Computed values

1. ZrOSe (space group P213), electrons: HSE06 + spin-orbit coupling thermoelectric power (TEP) at 900 K with doping of 1e+18 per cubic centimetre -766 μV/K, thermoelectric power (TEP) at 900 K with doping of 1e+19 per cubic centimetre -568 μV/K, thermoelectric power (TEP) at 900 K with doping of 1e+20 per cubic centimetre -370 μV/K, thermoelectric power (TEP) at 900 K with doping of 1e+21 per cubic centimetre -176 μV/K